C3H6N8 (P-1) (at 1 GPa) was studied in rVV10 (remark: doubtful), where its hole mass (harmonic mean over directions) equals 2.695 m_e.

Hg₃SSe₂ (No. 156) (lattice parameters set to Cd₃SSe₂ values) was studied in HSE, where its calculated band gap equals 0.00 eV.

CsKTeSe (No. 156) (uniaxial [112̄0] strain of -1.2%) was studied in LDA, where its electron effective mass equals 0.25 electron masses.

Within r²SCAN, SrAg2F8 (I422) is found to have an onset of strong absorption (10 per μm) of 3.459 eV, a refractive index at 589 nm of 1.932, an extinction coefficient at 589 nm of 0.016, a refractive index at 193 nm of 0.951 and an extinction coefficient at 193 nm of 0.010.

CaCd (No. 62) (lattice parameters set to CaZn values) was studied in HSE, where its density of states within about 0.2 eV of the Fermi level equals 0.642 states/eV per atom.

Within MACE-MPA-0 (machine-learned potential), MgPtSn (No. 216) is found to have a formation energy of -0.68 eV per atom.

Within OFR2, Lu2SnTe (I-42d) (remark: doubtful) is found to have an electron effective mass of 1.03 electron masses.

Ba₂Ag₂ZnO₂S₂ (No. 139) was studied in r2SCAN+D3(BJ), where its volume equals 18.6 Å³ per atom.

Within r²SCAN, CsK₂TlCl₄ (No. 10) ((010) in-plane biaxial strain of +1%) is found to have a longest distance from K to its first shell of neighbours of 3.258 Å and a strain normal to the (010) plane of -0.906 %.

Within OFR2, BaMg₅Au₂ (No. 71) (remark: doubtful: it includes the strain energy of another functional's geometry) is found to have a formation energy of -0.43 eV per atom.

Within r²SCAN, Ga₃Al₂As₅ (No. 119) (uniaxial [100] strain of +1.5%) is found to have an electron effective mass of 0.09 electron masses.

Within rVV10, VWS₂Se₂ (No. 164) is found to have an elastic constant C13 of 12.42 GPa, an elastic constant C33 of 57.28 GPa, an elastic constant C44 of 11.40 GPa, a largest spin moment on one atom of 0.767 μB and a Poisson's ratio (Hill average) of 0.256.